{"compound": "bare Ir(111)", "system": "ordered monolayer of the thiol C12H10S (R-SH → RS* + ½ H2, R = biphenyl-4-yl), 4.49 molecules per nm², 2 per cell", "method": "optB88-vdW on rev-vdW-DF2 geometries", "remark": "not checked against measurements; noisy by about 0.05 eV", "work function of the uncoated surface [eV]": 5.77}
{"compound": "bare RuAl(110)", "system": "ordered monolayer of the carboxylic acid C8H8O2 (R-COOH → RCOO* + ½ H2, R = benzyl), 3.19 molecules per nm², 2 per cell", "method": "r²SCAN+rVV10 on rev-vdW-DF2 geometries", "remark": "not checked against measurements; r2SCAN+rVV10's magnetism here may be an artefact", "work function of the uncoated surface [eV]": 4.81}
{"compound": "unmodified RuO2 (110) surface", "system": "ordered monolayer of the carboxylic acid C9H18O2 (R-COOH → RCOO* + H*, R = octyl, H* on a surface anion), 3.4 molecules per nm², 2 per cell", "method": "r²SCAN+rVV10 on rev-vdW-DF2 geometries", "remark": "not checked against measurements; r2SCAN+rVV10's magnetism here may be an artefact", "work function of the uncoated surface [eV]": 5.61}
{"compound": "clean Co(0001)", "system": "ordered monolayer of the carboxylic acid C13H10O2 (R-COOH → RCOO* + ½ H2, R = biphenyl-4-yl), 3.81 molecules per nm², 2 per cell", "method": "optB88-vdW on rev-vdW-DF2 geometries", "remark": "not checked against measurements; noisy by about 0.05 eV", "work function of the uncoated surface [eV]": 5.23}
{"compound": "clean Al(111)", "system": "ordered monolayer of the thiol C12H23F3S (R-SH → RS* + ½ H2, R = 12,12,12-trifluorododecyl), 4.84 molecules per nm², 1 per cell", "method": "r²SCAN+rVV10 on rev-vdW-DF2 geometries", "remark": "not checked against measurements", "work function of the uncoated surface [eV]": 4.21}
{"compound": "bare θ-TaN(0001), ending in Ta", "system": "ordered monolayer of the carboxylic acid C9H18O2 (R-COOH → RCOO* + ½ H2, R = octyl), 5.38 molecules per nm², 2 per cell", "method": "optB88-vdW on rev-vdW-DF2 geometries", "remark": "not checked against measurements; noisy by about 0.05 eV", "work function of the uncoated surface [eV]": 5.27}
{"compound": "clean Pt(111)", "system": "ordered monolayer of the amine C6H7N (R-NH2 → RNH2*, R = phenyl), 4.28 molecules per nm², 2 per cell", "method": "r²SCAN+rVV10 on rev-vdW-DF2 geometries", "remark": "not checked against measurements", "work function of the uncoated surface [eV]": 5.84}
{"compound": "clean Cu(100)", "system": "ordered monolayer of the alcohol C8H18O (R-OH → RO* + ½ H2, R = octyl), 3.94 molecules per nm², 1 per cell", "method": "optB88-vdW on rev-vdW-DF2 geometries", "remark": "not checked against measurements; noisy by about 0.05 eV", "work function of the uncoated surface [eV]": 4.82}
{"compound": "bare CoSi2(111), ending in a Si-Co-Si trilayer", "system": "ordered monolayer of the thiol C10H5F17S (R-SH → RS* + ½ H2, R = 1H,1H,2H,2H-perfluorodecyl), 2.73 molecules per nm², 1 per cell", "method": "optB88-vdW on rev-vdW-DF2 geometries", "remark": "not checked against measurements; noisy by about 0.05 eV", "work function of the uncoated surface [eV]": 5.31}
{"compound": "clean Ta(110)", "system": "ordered monolayer of the amine C12H27N (R-NH2 → RNH2*, R = dodecyl), 5.21 molecules per nm², 2 per cell", "method": "optB88-vdW on rev-vdW-DF2 geometries", "remark": "not checked against measurements; noisy by about 0.05 eV", "work function of the uncoated surface [eV]": 4.99}